Computed values

Task: estimate the rev-vdW-DF2 result for the band of the antisymmetric C-H stretch of CH3 bonded to N (the lower in wavenumber of 2 such; one mode per cell) at the reacting site after the step Hf(NEtMe)4 → Hf(NEtMe)3* + NEtMe* on clean p(2×2)-reconstructed Si(100) surface with asymmetric dimers (simulation cell of 1.2 nm²) (remark: the product may have lower forms).
Answer: ⟨d⟩ of the stretching bonds 1.110 Å

Q: What does rev-vdW-DF2 give for the band of the O-H stretch of OH bonded to Si (one mode per cell) at the reacting site after the step O-HfCl3* + NH3 → O-HfCl2(NH2)* + HCl (earlier: HfCl4 binds at O-H and loses Cl as HCl) on low-cristobalite SiO₂(101) (single-silanol coverage: 4.9 nm⁻²) (simulation cell of 1.6 nm²) (remark: the product may have lower forms)?
A: The ⟨d⟩ of the stretching bonds is 0.973 Å.

Task: estimate the PBEsol result for the band of the C-C stretch of CH3 bonded to C (mixed with the N-C stretch of CH3 bonded to N; rock of CH3 bonded to C; the lower in wavenumber of 2 such; one mode per cell) at the reacting site after the step O-H* + Hf(NEtMe)4 → O-Hf(NEtMe)3* + HNEtMe on Ge(100)-(2×1) with coadsorbed OH and H (one pair per dimer, all OH along one edge of the dimer row) (simulation cell of 1.3 nm²) (remark: the product may have lower forms).
Answer: ⟨d⟩ of the stretching bonds 1.523 Å

Q: What does PBEsol give for the band of the symmetric N-H stretch of weakly hydrogen-bonded NH2 bonded to Si (3 modes per cell) at the reacting site before the step N-H* + Hf(OMe)4 → N-Hf(OMe)3* + MeOH on β-Si3N4(0001) with 6.0 NH2 and 6.0 NH per nm² (1.5 nm² cell)?
A: The ⟨d⟩ of the stretching bonds is 1.023 Å.

Q: What does rev-vdW-DF2 give for the band of the Mo-O stretch of O bonded to Hf and Mo (the lower in wavenumber of 2 such; one mode per cell) at the reacting site after the step MoO2Cl2 → MoO2Cl* + Cl* on bare monoclinic HfO2(-111) (1.3 nm² cell) (remark: the product may have lower forms)?
A: The ⟨d⟩ of the stretching bonds is 1.769 Å.

Task: estimate the r²SCAN+rVV10 result for the band of the Al-O stretch of OH bonded to two Al (mixed with the motion of the slab's own bonds; one mode per cell) at the reacting site before the step O-HfCl3* + H2O → O-HfCl2(OH)* + HCl (earlier: HfCl4 binds at O-H and loses Cl as HCl) on hydroxylated α-Al2O3(0001), with 15.3 bridging OH per nm² (1.4 nm² cell).
Answer: ⟨d⟩ of the stretching bonds 1.801 Å and longitudinal Cartesian force constant between the bonded atoms 11.8 eV/Å²

Q: What does PBEsol give for the band of the Ge-H stretch of GeH bonded to Ge and two Si (one mode per cell) at the reacting site after the step Si-H* + HfCl4 → Si-HfCl3* + HCl on H-terminated Si₀.₅Ge₀.₅(100)-(2×1) (one H per dimer atom) (simulation cell of 1.2 nm²) (remark: one random arrangement of the alloy; the product may have lower forms)?
A: The ⟨d⟩ of the stretching bonds is 1.546 Å.

Task: estimate the PBEsol result for the band of the antisymmetric Si-H stretch of SiH2 bonded to Si (one mode per cell) at the reacting site after the step Si2H6(g) → Si2H5* + H* (at the two atoms of one dimer (bare Si and bare Si)) on clean Si0.75Ge0.25(001)-2×1 (simulation cell of 2.4 nm²) (remark: the product may have lower forms).
Answer: ⟨d⟩ of the stretching bonds 1.502 Å